Relaxed structures from a DFT study of these cases:
- tetrakis(dimethylamido)hafnium adsorbed on a full inhibitor layer of butanethiol (bound by BuSH + OH* → C4H9S* + H2O; 3.8 per nm²) on a disordered RuO2 layer on Ru(0001), with 3.8 OH per nm² (a model of ruthenium's native oxide)
- the reaction Hf(NMe2)4 → C8H23HfN4* + H* (by C-H scission; Hf(NMe2)4 = tetrakis(dimethylamido)hafnium) at a full inhibitor layer of butanethiol (bound by BuSH + OH* → C4H9S* + H2O; 3.8 per nm²) on a disordered RuO2 layer on Ru(0001), with 3.8 OH per nm² (a model of ruthenium's native oxide)
- the reaction [C4H9S]* + Hf(NMe2)4 → NMe2* + [C4H9S]Hf(NMe2)3 (Hf(NMe2)4 = tetrakis(dimethylamido)hafnium) at a full inhibitor layer of butanethiol (bound by BuSH + OH* → C4H9S* + H2O; 3.8 per nm²) on a disordered RuO2 layer on Ru(0001), with 3.8 OH per nm² (a model of ruthenium's native oxide)
- tetrakis(dimethylamido)hafnium adsorbed on a full inhibitor layer of butanethiol (bound by BuSH + OH* → C4H9S* + H2O; 3.8 per nm²), less one molecule per cell, on a disordered RuO2 layer on Ru(0001), with 3.8 OH per nm² (a model of ruthenium's native oxide)
- the reaction [C4H9S]* + Hf(NMe2)4 → NMe2* + [C4H9S]Hf(NMe2)3 (Hf(NMe2)4 = tetrakis(dimethylamido)hafnium) at a full inhibitor layer of butanethiol (bound by BuSH + OH* → C4H9S* + H2O; 3.8 per nm²), less one molecule per cell, on a disordered RuO2 layer on Ru(0001), with 3.8 OH per nm² (a model of ruthenium's native oxide)
- the reaction O-H* + Hf(NMe2)4 → O-Hf(NMe2)3* + HNMe2 (Hf(NMe2)4 = tetrakis(dimethylamido)hafnium) at a full inhibitor layer of butanethiol (bound by BuSH + OH* → C4H9S* + H2O; 3.8 per nm²), less one molecule per cell, on a disordered RuO2 layer on Ru(0001), with 3.8 OH per nm² (a model of ruthenium's native oxide)
- the reaction Hf(NMe2)4 → C8H23HfN4* + H* (by C-H scission; Hf(NMe2)4 = tetrakis(dimethylamido)hafnium) at a full inhibitor layer of butanethiol (bound by BuSH + OH* → C4H9S* + H2O; 3.8 per nm²), less one molecule per cell, on a disordered RuO2 layer on Ru(0001), with 3.8 OH per nm² (a model of ruthenium's native oxide)

They can include metastable forms and reference structures, such as a clean host or a free molecule. Learned potentials proposed many of the starting structures, and made any amorphous part.

A slab (C28H70HfN4O30Ru91S5, net moment 1.1 μB), relaxed in r2SCAN+rVV10 with the first 25 atoms held:
229
Lattice="13.485 0 0 -6.7425 11.6784 0 0 0 30" pbc="T T F"
Ru 1.348 0.779 6
Ru 4.045 0.779 6
Ru 6.742 0.779 6
Ru 9.439 0.779 6
Ru 12.136 0.779 6
Ru 0 3.114 6
Ru 2.697 3.114 6
Ru 5.394 3.114 6
Ru 8.091 3.114 6
Ru 10.788 3.114 6
Ru -1.349 5.45 6
Ru 1.348 5.45 6
Ru 4.045 5.45 6
Ru 6.742 5.45 6
Ru 9.439 5.45 6
Ru -2.697 7.786 6
Ru 0 7.786 6
Ru 2.697 7.786 6
Ru 5.394 7.786 6
Ru 8.091 7.786 6
Ru -4.046 10.121 6
Ru -1.349 10.121 6
Ru 1.348 10.121 6
Ru 4.045 10.121 6
Ru 6.742 10.121 6
Ru 5.39 1.561 8.032
Ru 1.341 3.902 8.029
Ru 6.744 3.869 8.04
Ru 9.423 3.869 8.027
Ru -2.676 6.23 8.008
Ru -0.015 6.247 8.031
Ru 5.394 6.231 8.049
Ru 8.084 6.253 8.026
Ru -4.05 8.549 8.045
Ru -1.349 8.569 8.044
Ru 1.353 8.566 8.031
Ru 6.747 8.562 8.042
Ru -5.374 10.916 8.044
Ru -2.71 10.894 8.039
Ru 0.004 1.546 8.061
Ru 8.094 1.538 8.08
Ru 10.778 1.53 8.09
Ru 2.685 1.566 8.074
Ru -1.361 3.895 8.056
Ru 4.047 3.9 8.054
Ru 2.723 6.243 8.05
Ru 4.074 8.594 8.083
Ru -0.014 10.906 8.065
Ru 2.719 10.887 8.093
Ru 5.397 10.908 8.07
Ru 6.767 5.399 10.047
Ru 9.433 5.431 9.99
Ru 1.344 5.53 10.033
Ru 6.664 0.76 10.137
Ru 4.046 0.869 10.145
Ru 8.122 3.034 10.136
Ru 5.372 3.091 10.11
Ru 10.744 3.088 10.078
Ru -0.025 3.18 10.07
Ru 2.621 3.175 10.136
Ru 4.085 5.473 10.135
Ru -2.701 7.723 10.079
Ru -0.024 7.8 10.111
Ru 2.769 7.802 10.119
Ru -3.98 10.041 10.117
Ru 1.242 10.033 10.118
Ru -1.314 10.128 10.14
Ru 6.834 10.261 10.081
Ru 1.319 0.84 10.166
Ru 9.413 0.846 10.238
Ru 12.183 0.837 10.185
Ru -1.297 5.462 10.165
Ru 5.403 7.697 10.173
Ru 8.157 7.773 10.154
Ru 4.251 10.063 10.295
O 2.573 10.725 11.395
O -0.645 4.301 11.716
O 8.83 2.057 11.879
O 9.474 5.109 11.868
O -2.834 9.778 11.873
O 4.024 1.352 12.04
O 6.749 5.076 11.99
O 1.24 6.041 12.032
O 6.476 0.55 12.08
O 2.236 3.425 12.068
O 2.977 7.951 12.1
O 1.32 0.988 12.199
O 12.087 1.165 12.151
O 5.541 7.454 12.154
O 8.362 7.555 12.227
O 5.071 9.987 12.241
O 4.108 5.308 12.312
Ru 6.804 8.908 12.262
Ru -3.891 11.512 12.348
Ru 4.132 3.268 12.37
Ru 6.514 11.358 12.418
Ru -0.306 7.401 12.641
Ru -3.071 7.904 12.647
Ru 1.62 9.299 12.594
Ru -2.188 5.412 12.687
Ru -0.925 10.389 12.785
Ru 7.033 2.284 12.875
O -5.373 10.267 12.87
O 10.889 3.515 13.074
Ru 0.876 4.479 13.124
Ru 8.16 5.699 13.166
Ru 2.685 6.399 13.337
Ru 5.715 5.991 13.363
O 5.478 3.09 13.618
O -1.487 8.575 13.568
O 8.105 3.824 13.765
O -0.578 5.769 13.763
O -3.468 6.365 13.834
O 1.22 7.769 13.818
O 0.629 10.36 13.777
Ru 9.486 2.411 13.929
O 0.019 3.071 13.947
Ru 11.921 2.067 13.976
O 10.49 0.79 14.199
H 7.036 8.453 14.289
H 3.618 9.675 14.34
S -2.519 11.415 14.271
O 7.125 6.332 14.622
O 4.291 6.952 14.554
H -3.558 9.28 14.717
S 7.616 1.259 14.838
S 2.501 4.513 14.755
H 5.754 9.588 14.819
S -0.046 0.519 14.931
H 2.145 8.213 15.143
H 2.443 10.732 15.144
H -2.546 5.099 15.241
C 6.652 9.072 15.157
H 7.438 9.822 15.296
C 3.169 9.939 15.305
C -3.26 10.136 15.333
H -4.178 10.605 15.703
S 10.724 2.797 15.902
N 2.55 8.742 15.919
H 3.958 10.333 15.946
H 5.526 4.931 16.02
H -1.44 9.283 16.081
H 7.371 3.253 16.162
H 0.909 3.62 16.194
C -2.54 4.572 16.189
H 0.223 6.029 16.162
H 8.392 7.526 16.215
H 5.961 2.18 16.258
C 7.053 2.215 16.274
N 6.429 8.258 16.284
C 1.636 4.425 16.357
H 11.625 0.27 16.489
Hf 4.465 7.642 16.527
H 0.565 8.375 16.479
C -2.365 9.708 16.482
C 12.701 0.119 16.561
H -1.54 4.666 16.616
H 1.044 10.064 16.617
H 8.901 5.044 16.673
C 1.378 9.036 16.773
H 6.145 10.746 16.8
C 0.971 5.677 16.881
C 7.649 7.87 16.944
H 1.851 1.033 16.99
C 5.194 4.764 17.048
H 1.725 6.464 16.979
H -2.883 8.895 17.009
H -1.442 11.587 16.972
H 4.589 3.844 17.054
H 2.393 4.066 17.058
C 9.894 5.147 17.126
H -3.402 6.227 17.182
H -0.372 2.064 17.39
H 7.393 0.467 17.484
C 7.631 1.537 17.513
H 8.724 1.604 17.48
H 8.085 8.715 17.505
C -2.069 10.836 17.465
C -0.194 1.013 17.644
N 4.457 5.897 17.565
H 7.475 7.053 17.645
H 6.09 4.565 17.654
H -3.007 11.341 17.713
H 1.605 8.876 17.825
H 2.962 10.58 17.841
C 1.29 0.786 17.898
H -1.239 6.899 18.041
H -5.286 11.395 18.085
H -0.293 4.529 18.199
N 4.227 8.919 18.21
C 0.34 5.422 18.251
H 9.615 3.507 18.494
C 9.913 4.56 18.532
H -0.428 9.906 18.549
H 12.731 0.822 18.57
C 3.601 10.156 18.613
C -1.404 10.353 18.746
C 7.121 2.111 18.829
C -0.473 6.602 18.765
H 6.034 1.976 18.889
H 1.636 2.668 18.911
H 7.295 3.19 18.854
H -2.544 4.568 18.91
C 4.013 5.646 18.918
H 0.163 7.471 18.94
H 4.357 10.92 18.856
H 3.403 4.731 18.972
H 1.129 5.18 18.969
H 5.77 7.675 18.968
C 1.813 1.602 19.072
H 7.978 5.335 19.147
H 2.887 1.461 19.216
C 5.262 8.618 19.187
H 6.033 9.407 19.216
H -2.017 9.593 19.239
H 3.418 6.48 19.292
C 9.014 5.321 19.497
H 2.986 10.035 19.522
H -1.258 11.173 19.451
H 4.862 5.494 19.604
H 9.338 6.362 19.592
H -0.974 6.365 19.706
H 7.657 0.376 20.017
H 1.311 1.323 20.002
C 7.804 1.458 20.024
H 8.882 1.64 19.999
H 4.845 8.53 20.202
H 9.021 4.874 20.492
H 7.42 1.845 20.97

A slab (C26H63HfN3O30Ru91S5, net moment 2.4 μB), relaxed in r2SCAN+rVV10 with the first 25 atoms held:
219
Lattice="13.485 0 0 -6.7425 11.6784 0 0 0 30" pbc="T T F"
Ru 1.348 0.779 6
Ru 4.045 0.779 6
Ru 6.742 0.779 6
Ru 9.439 0.779 6
Ru 12.136 0.779 6
Ru 0 3.114 6
Ru 2.697 3.114 6
Ru 5.394 3.114 6
Ru 8.091 3.114 6
Ru 10.788 3.114 6
Ru -1.349 5.45 6
Ru 1.348 5.45 6
Ru 4.045 5.45 6
Ru 6.742 5.45 6
Ru 9.439 5.45 6
Ru -2.697 7.786 6
Ru 0 7.786 6
Ru 2.697 7.786 6
Ru 5.394 7.786 6
Ru 8.091 7.786 6
Ru -4.046 10.121 6
Ru -1.349 10.121 6
Ru 1.348 10.121 6
Ru 4.045 10.121 6
Ru 6.742 10.121 6
Ru 5.39 1.56 8.033
Ru 1.341 3.901 8.027
Ru 6.743 3.871 8.041
Ru 9.422 3.878 8.035
Ru -2.68 6.228 8.018
Ru -0.02 6.247 8.03
Ru 2.722 6.241 8.045
Ru 5.398 6.231 8.047
Ru 8.091 6.25 8.039
Ru -4.051 8.545 8.047
Ru -1.35 8.57 8.046
Ru 1.35 8.568 8.032
Ru 6.747 8.558 8.028
Ru -5.369 10.918 8.036
Ru -2.706 10.891 8.037
Ru 0.005 1.547 8.054
Ru 8.093 1.539 8.086
Ru 10.772 1.531 8.087
Ru 2.684 1.564 8.072
Ru -1.363 3.895 8.054
Ru 4.046 3.899 8.052
Ru 4.072 8.596 8.08
Ru -0.01 10.903 8.072
Ru 2.714 10.888 8.097
Ru 5.39 10.908 8.068
Ru 9.428 5.438 10.029
Ru 1.338 5.528 10.029
Ru 6.838 10.203 10.047
Ru 6.667 0.764 10.143
Ru 4.044 0.865 10.142
Ru 8.118 3.039 10.139
Ru 5.37 3.093 10.107
Ru 10.743 3.087 10.077
Ru -0.03 3.176 10.067
Ru 2.615 3.163 10.137
Ru 6.768 5.4 10.058
Ru 4.082 5.475 10.122
Ru -2.701 7.726 10.089
Ru -0.023 7.796 10.108
Ru 2.761 7.795 10.103
Ru 1.243 10.024 10.139
Ru -3.972 10.051 10.111
Ru 1.312 0.831 10.154
Ru 12.171 0.845 10.16
Ru 9.407 0.851 10.25
Ru -1.3 5.458 10.169
Ru 5.406 7.709 10.165
Ru 8.152 7.787 10.17
Ru -1.315 10.125 10.154
Ru 4.243 10.074 10.291
O 2.571 10.724 11.412
O -0.694 4.273 11.716
O 8.823 2.107 11.893
O 9.39 5.137 11.927
O -2.786 9.804 11.856
O 4.029 1.351 12.032
O 6.801 5.125 12.015
O 1.194 6.017 12.019
O 6.506 0.598 12.098
O 12.082 1.187 12.108
O 2.214 3.417 12.069
O 5.53 7.486 12.137
O 2.947 7.933 12.075
O 1.324 1.003 12.18
Ru 6.803 8.949 12.242
O 5.074 10.007 12.234
O 4.092 5.302 12.268
O 8.352 7.6 12.264
Ru -3.896 11.509 12.336
Ru 4.109 3.27 12.356
Ru 6.526 11.389 12.401
Ru -0.304 7.405 12.635
Ru 1.636 9.296 12.641
Ru -2.236 5.427 12.697
Ru -3.071 7.944 12.659
Ru -0.886 10.435 12.807
Ru 7.05 2.336 12.928
O -5.371 10.235 12.871
O 10.869 3.543 13.148
Ru 0.831 4.453 13.128
Ru 8.147 5.783 13.257
Ru 5.683 6.005 13.303
Ru 2.639 6.379 13.301
O 5.468 3.137 13.605
O -1.468 8.602 13.557
O -0.608 5.761 13.743
O 1.214 7.75 13.815
O 0.641 10.351 13.813
O 8.075 3.883 13.894
O -3.476 6.414 13.867
Ru 11.882 2.034 13.974
Ru 9.457 2.427 13.964
O -0.003 3.025 13.985
O 10.436 0.77 14.16
S -2.508 11.472 14.238
O 4.272 6.898 14.413
S -0.079 0.351 14.693
O 6.863 6.558 14.74
S 7.632 1.22 14.837
S 2.425 4.564 14.777
H 3.235 9.077 14.78
H -3.371 9.289 14.758
H 4.942 10.446 15.102
H -2.327 5.003 15.255
C -3.224 10.213 15.325
H -4.214 10.601 15.579
C 5.809 10.779 15.67
C 2.897 9.264 15.804
H 6.521 9.953 15.764
S 10.742 2.73 15.926
H 0.152 6.32 15.931
H 8.269 8.129 15.887
H 1.842 8.962 15.868
H 5.631 4.445 16.009
H 2.932 10.351 15.974
C -2.437 4.494 16.207
Hf 5.185 7.169 16.234
H 6.032 2.082 16.344
C 7.124 2.079 16.343
H 7.485 3.107 16.312
H 0.769 3.949 16.3
H -1.342 9.773 16.272
C 1.534 4.734 16.353
H 9 5.075 16.533
H 1.704 6.857 16.556
C -2.38 9.968 16.565
H -1.47 4.529 16.717
C 0.933 6.089 16.661
N 3.725 8.547 16.756
H 11.236 0.228 16.929
H 4.421 3.574 16.942
C 8.1 8.345 16.944
C 5.177 4.374 17.005
H -2.745 9.048 17.033
C 5.404 11.309 17.041
H 2.264 4.448 17.113
C 9.963 5.13 17.056
H -3.284 6.197 17.128
H -5.256 9.429 17.109
H 4.757 0.323 17.17
H -0.026 1.337 17.18
H 7.377 0.242 17.437
N 4.6 5.628 17.425
N 6.802 7.895 17.363
C 7.686 1.291 17.522
H 8.781 1.293 17.464
H 8.894 7.853 17.526
H -1.38 7.306 17.635
H 5.143 10.44 17.648
C -2.456 11.102 17.582
H 5.958 4.042 17.703
H -3.509 11.36 17.746
C 13.191 0.459 17.778
H -6.114 11.555 17.894
C 0.363 6.112 18.081
H 0.012 8.251 18.133
C 3.258 8.859 18.092
H 3.128 9.944 18.226
H -0.209 5.195 18.267
C -0.529 7.32 18.319
H 2.277 8.399 18.29
H 9.562 3.481 18.378
C 9.853 4.535 18.454
H 7.891 5.377 18.835
C 4.09 5.531 18.768
H 1.185 6.098 18.804
C 6.629 8.146 18.778
H -0.752 10.492 18.779
C 7.245 1.843 18.874
H 7.472 2.912 18.924
H 10.844 4.539 18.925
H 3.373 4.7 18.866
H 3.949 8.519 18.863
C -1.811 10.727 18.908
H 11.775 1.514 19.024
H 6.157 1.757 18.964
H 6.541 9.223 19.005
C 12.678 0.908 19.139
H 3.575 6.443 19.067
H 5.74 7.647 19.168
C 8.864 5.289 19.328
H -0.912 7.352 19.341
H -2.291 9.842 19.334
H 7.486 7.771 19.355
H 4.895 5.331 19.495
H 9.221 6.304 19.522
H -1.887 11.534 19.639
H -0.068 1.506 19.674
H 12.421 0.05 19.767
H 7.722 0.052 20.004
C 7.931 1.125 20.028
H 9.015 1.25 19.971
H 8.716 4.799 20.293
H 7.599 1.509 20.994

A slab (C20H46O30Ru91S5, net moment 2.3 μB), relaxed in r2SCAN+rVV10 with the first 25 atoms held:
192
Lattice="13.485 0 0 -6.7425 11.6784 0 0 0 27.5" pbc="T T F"
Ru 1.348 0.779 6
Ru 4.045 0.779 6
Ru 6.742 0.779 6
Ru 9.439 0.779 6
Ru 12.136 0.779 6
Ru 0 3.114 6
Ru 2.697 3.114 6
Ru 5.394 3.114 6
Ru 8.091 3.114 6
Ru 10.788 3.114 6
Ru -1.349 5.45 6
Ru 1.348 5.45 6
Ru 4.045 5.45 6
Ru 6.742 5.45 6
Ru 9.439 5.45 6
Ru -2.697 7.786 6
Ru 0 7.786 6
Ru 2.697 7.786 6
Ru 5.394 7.786 6
Ru 8.091 7.786 6
Ru -4.046 10.121 6
Ru -1.349 10.121 6
Ru 1.348 10.121 6
Ru 4.045 10.121 6
Ru 6.742 10.121 6
Ru 5.386 1.56 8.043
Ru 1.348 3.897 8.031
Ru 6.737 3.868 8.026
Ru 9.421 3.873 8.025
Ru -2.671 6.229 8.009
Ru -0.018 6.244 8.034
Ru 2.719 6.239 8.044
Ru 5.392 6.237 8.039
Ru 8.091 6.254 8.017
Ru -4.045 8.554 8.039
Ru -1.341 8.572 8.048
Ru 1.353 8.567 8.036
Ru 6.742 8.56 8.025
Ru -5.371 10.921 8.04
Ru -2.706 10.893 8.045
Ru 0.004 1.542 8.062
Ru 8.093 1.534 8.083
Ru 10.773 1.531 8.092
Ru 2.68 1.568 8.081
Ru -1.36 3.895 8.056
Ru 4.041 3.898 8.064
Ru 4.075 8.591 8.086
Ru -0.012 10.898 8.074
Ru 2.713 10.889 8.097
Ru 5.388 10.911 8.063
Ru 6.773 5.405 10.017
Ru 9.442 5.437 9.988
Ru 1.34 5.513 10.035
Ru 6.83 10.219 10.047
Ru 6.663 0.76 10.147
Ru 4.038 0.869 10.149
Ru 8.101 3.028 10.133
Ru 5.398 3.09 10.119
Ru 10.739 3.092 10.076
Ru -0.023 3.171 10.072
Ru 4.084 5.472 10.121
Ru -2.696 7.731 10.075
Ru -0.015 7.791 10.121
Ru 2.765 7.788 10.105
Ru 8.164 7.78 10.135
Ru 1.242 10.024 10.143
Ru -3.984 10.057 10.113
Ru 1.31 0.829 10.179
Ru 12.167 0.83 10.178
Ru 2.611 3.171 10.168
Ru -1.301 5.446 10.184
Ru 5.413 7.701 10.185
Ru -1.32 10.112 10.171
Ru 9.402 0.852 10.254
Ru 4.243 10.062 10.284
O 2.582 10.722 11.406
O -0.673 4.222 11.729
O -2.776 9.836 11.843
O 8.729 2.14 11.899
O 6.857 5.087 11.95
O 9.494 5.145 11.872
O 1.174 5.925 12.038
O 6.468 0.663 12.096
O 12.015 1.126 12.136
O 4.031 1.338 12.06
O 2.26 3.352 12.133
O 2.964 7.91 12.08
O 1.308 0.978 12.228
O 5.597 7.462 12.175
O 8.428 7.628 12.192
Ru 6.832 8.943 12.219
O 5.079 9.97 12.203
O 4.079 5.278 12.252
Ru 4.161 3.241 12.393
Ru 6.515 11.375 12.418
Ru -3.897 11.517 12.374
Ru -0.279 7.36 12.638
Ru -2.992 7.954 12.634
Ru 1.648 9.284 12.641
Ru -2.189 5.406 12.699
Ru 6.936 2.518 12.836
Ru -0.845 10.503 12.826
O -5.38 10.234 12.902
O 10.869 3.525 13.143
Ru 0.814 4.39 13.213
Ru 8.189 5.814 13.162
Ru 5.721 5.896 13.28
Ru 2.63 6.335 13.266
O -1.398 8.632 13.521
O 5.499 3.65 13.63
O 8.105 3.959 13.774
O -0.593 5.716 13.795
O -3.432 6.426 13.824
O 1.245 7.741 13.818
O 0.702 10.415 13.795
Ru 11.782 1.977 13.996
Ru 9.391 2.489 13.958
O -0.042 2.897 14
O 10.238 0.797 14.15
H 4.431 7.807 14.213
S -2.519 11.393 14.298
O 4.283 6.868 14.405
O 7.094 6.576 14.49
H -3.768 9.371 14.617
H 4.246 10.414 14.603
S 13.003 0.024 14.788
S 7.389 1.494 14.829
H 5.712 9.425 14.823
S 2.284 4.765 14.954
C 5.157 10.299 15.194
C -3.159 10.001 15.28
H -2.846 5.131 15.507
H -2.302 9.412 15.605
H 0.376 5.942 15.72
S 10.647 2.748 15.93
H 5.714 2.735 15.96
H 7.272 3.568 16.033
H 2.375 7.487 16.03
C 6.783 2.6 16.146
H 0.337 8.992 16.129
H -4.625 11.337 16.126
H -1.326 4.544 16.175
C 1.297 5.643 16.22
H 7.827 9.141 16.163
C -2.412 4.483 16.268
H -0.733 7.625 16.402
C -4.013 10.488 16.442
H -3.725 7.626 16.467
C 4.862 10.12 16.675
H 3.156 11.429 16.727
C 1.996 6.848 16.831
H 4.301 9.181 16.773
C -0.08 8.343 16.905
C -4.928 9.374 16.947
H -0.337 11.644 16.935
H 1.063 4.892 16.98
H 11.4 0.501 17.219
H 5.798 9.975 17.224
H -3.357 10.841 17.247
C -4.196 8.097 17.334
C 4.074 11.259 17.303
H 2.861 6.525 17.418
C 7.032 1.947 17.5
H 5.133 0.958 17.617
H 8.098 1.71 17.608
H -0.705 8.953 17.562
C 6.191 0.693 17.726
C 10.596 4.879 17.663
H 9.504 4.956 17.658
C 1.029 7.658 17.7
H -2.509 5.891 17.847
H 8.597 7.367 17.758
H -5.494 9.752 17.803
H -0.581 3.206 17.963
H -3.416 8.296 18.076
H 1.605 8.419 18.237
H 6.799 2.686 18.277
H 0.594 7.01 18.47
H 10.53 2.993 18.706
C 11.039 3.957 18.799
C 3.749 11.001 18.767
C -0.941 3.73 18.853
H -0.404 4.68 18.923
H 3.128 10.109 18.886
C 6.435 0.059 19.086
H 9.955 0.164 19.21
H -0.937 10.859 19.238
H 0.733 11.421 19.187
H 4.661 10.846 19.349
H -0.666 3.126 19.719
H 10.698 4.392 19.743
H 6.223 0.763 19.895

A slab (C28H70HfN4O30Ru91S5, net moment 2.5 μB), relaxed in r2SCAN+rVV10 with the first 25 atoms held:
229
Lattice="13.485 0 0 -6.7425 11.6784 0 0 0 30" pbc="T T F"
Ru 1.348 0.779 6
Ru 4.045 0.779 6
Ru 6.742 0.779 6
Ru 9.439 0.779 6
Ru 12.136 0.779 6
Ru 0 3.114 6
Ru 2.697 3.114 6
Ru 5.394 3.114 6
Ru 8.091 3.114 6
Ru 10.788 3.114 6
Ru -1.349 5.45 6
Ru 1.348 5.45 6
Ru 4.045 5.45 6
Ru 6.742 5.45 6
Ru 9.439 5.45 6
Ru -2.697 7.786 6
Ru 0 7.786 6
Ru 2.697 7.786 6
Ru 5.394 7.786 6
Ru 8.091 7.786 6
Ru -4.046 10.121 6
Ru -1.349 10.121 6
Ru 1.348 10.121 6
Ru 4.045 10.121 6
Ru 6.742 10.121 6
Ru 5.391 1.563 8.033
Ru 1.348 3.899 8.03
Ru 9.422 3.876 8.033
Ru -2.678 6.226 8.015
Ru -0.017 6.245 8.03
Ru 2.725 6.236 8.048
Ru 8.08 6.242 8.037
Ru -4.046 8.548 8.033
Ru -1.345 8.571 8.043
Ru 1.351 8.567 8.029
Ru 6.742 8.562 8.018
Ru -5.371 10.921 8.039
Ru -2.706 10.89 8.037
Ru 0.007 1.541 8.058
Ru 8.094 1.544 8.089
Ru 10.774 1.533 8.088
Ru 2.677 1.567 8.073
Ru -1.36 3.893 8.054
Ru 4.043 3.898 8.063
Ru 6.741 3.877 8.051
Ru 5.397 6.224 8.057
Ru 4.07 8.595 8.082
Ru -0.01 10.902 8.067
Ru 2.713 10.89 8.1
Ru 5.387 10.915 8.061
Ru 9.424 5.429 10.015
Ru 1.342 5.518 10.03
Ru 6.824 10.223 10.041
Ru 6.665 0.759 10.136
Ru 4.044 0.87 10.123
Ru 5.372 3.093 10.12
Ru 10.742 3.089 10.076
Ru -0.018 3.176 10.067
Ru 6.755 5.407 10.09
Ru -2.698 7.729 10.071
Ru 5.408 7.718 10.15
Ru -0.019 7.794 10.108
Ru 2.759 7.794 10.096
Ru 8.156 7.783 10.127
Ru 1.241 10.023 10.134
Ru -3.993 10.057 10.102
Ru 1.311 0.834 10.188
Ru 12.171 0.841 10.172
Ru 8.121 3.045 10.151
Ru 2.613 3.163 10.154
Ru -1.297 5.444 10.171
Ru 4.093 5.472 10.153
Ru -1.317 10.118 10.156
Ru 9.409 0.852 10.251
Ru 4.239 10.079 10.284
O 2.567 10.73 11.41
O -0.646 4.214 11.722
O -2.737 9.827 11.843
O 8.792 2.114 11.905
O 9.394 5.032 11.9
O 4.043 1.319 12.008
O 1.193 5.952 12.029
O 6.507 0.551 12.087
O 12.08 1.187 12.127
O 2.276 3.418 12.128
O 6.736 5.143 12.086
O 5.539 7.553 12.118
O 2.946 7.952 12.063
O 1.339 1.018 12.23
O 8.424 7.636 12.155
Ru 6.821 8.973 12.217
O 5.084 10.027 12.217
Ru -3.891 11.505 12.336
Ru 4.162 3.249 12.385
O 4.152 5.28 12.389
Ru 6.546 11.408 12.4
Ru -0.287 7.369 12.616
Ru -3.019 7.948 12.611
Ru 1.629 9.313 12.633
Ru -2.216 5.39 12.656
Ru -0.877 10.412 12.81
Ru 6.995 2.284 12.886
O -5.358 10.243 12.874
O 10.88 3.545 13.151
Ru 0.826 4.425 13.196
Ru 8.193 5.849 13.155
Ru 2.629 6.399 13.272
Ru 5.694 6.097 13.413
O -1.433 8.585 13.543
O 5.354 2.808 13.712
O -0.624 5.731 13.743
O 8.025 3.911 13.847
O -3.451 6.408 13.787
O 1.23 7.758 13.804
O 0.648 10.342 13.834
Ru 11.826 2.003 13.988
Ru 9.406 2.508 13.963
O -0.027 2.965 14.03
H 4.312 8.064 14.028
O 10.319 0.819 14.082
S -2.537 11.364 14.276
O 4.221 7.17 14.399
O 7.134 7.2 14.356
H -3.838 9.364 14.63
H 4.361 10.447 14.58
S 13.085 0.093 14.754
S 7.628 1.217 14.832
H 6.077 4.264 14.766
S 2.245 4.852 14.965
H 7.048 7.04 15.311
C -3.219 10 15.276
C 5.131 10.547 15.348
C 5.731 5.118 15.383
H 5.668 9.596 15.445
H 4.662 5.112 15.623
H -2.691 5.179 15.637
H 0.292 6.006 15.628
H -2.375 9.408 15.626
H 8.517 5.857 15.785
S 10.669 2.776 15.944
H -1.136 4.416 15.904
H -4.746 11.314 16.022
H 2.242 7.563 16.077
H 0.194 9.027 16.089
H 6.286 2.705 16.216
H 8.182 4.199 16.204
C 1.183 5.705 16.177
H 2.534 10.397 16.218
C -2.165 4.454 16.259
H -0.877 7.651 16.266
C 6.959 1.866 16.4
H 7.913 9.029 16.37
C -4.066 10.554 16.412
C 7.95 5.229 16.479
N 6.509 5.483 16.457
H 11.055 0.402 16.58
H 3.906 2.998 16.585
H 5.28 0.565 16.722
C 4.536 11.016 16.663
C 1.83 6.904 16.843
C -0.264 8.362 16.827
H 0.908 4.946 16.912
H 7.834 2.218 16.955
H -3.488 7.791 16.967
C 3.245 10.307 17.049
H 0.088 11.474 16.98
C 6.274 0.724 17.15
C -4.88 9.462 17.104
H -3.413 11.047 17.141
H 3.416 9.235 17.196
H -0.274 2.793 17.525
H 2.389 3.067 17.482
H 8.309 5.435 17.486
H 2.664 6.582 17.474
H -0.938 8.952 17.453
H 5.282 10.93 17.464
C 3.474 2.935 17.585
C -2.235 4.829 17.741
C 0.799 7.671 17.674
C -4.027 8.362 17.728
H -1.594 5.711 17.867
H -5.503 9.931 17.874
H 3.638 1.915 17.964
H 10.237 5.156 17.988
H 9.24 0.334 18.136
H 6.562 7.854 18.187
Hf 5.454 5.374 18.302
H 8.851 7.656 18.301
H 1.322 8.422 18.27
H 5.277 9.05 18.297
C 2.661 10.944 18.304
H 0.328 6.989 18.395
H -3.284 8.787 18.41
C -0.412 3.203 18.53
N 4.053 3.919 18.479
H 1.705 10.503 18.594
C 6.179 0.979 18.651
H 10.949 2.916 18.676
H 7.645 3.41 18.708
C -1.821 3.742 18.734
H 0.331 3.991 18.678
H 5.684 1.939 18.835
C 5.724 8.193 18.81
N 4.766 7.121 19.009
H -2.329 11.453 19.043
H 7.191 1.075 19.057
H -0.189 2.405 19.241
H -0.809 10.579 19.221
H 3.346 10.849 19.152
C -1.296 11.544 19.387
H 3.144 8.387 19.462
C 7.757 3.937 19.659
H -1.912 4.153 19.745
H 8.809 4.255 19.73
N 6.858 5.071 19.742
C 3.585 3.736 19.843
H 6.148 8.547 19.762
H 2.499 3.883 19.922
H 2.939 6.699 19.943
C 3.666 7.508 19.859
H 3.812 2.725 20.215
H 5.422 0.048 20.463
H 7.578 3.207 20.462
H 4.064 4.45 20.524
H 4.014 7.768 20.871
C 7.031 5.771 20.996
H 8.055 6.159 21.103
H 6.34 6.611 21.067
H 6.849 5.108 21.856
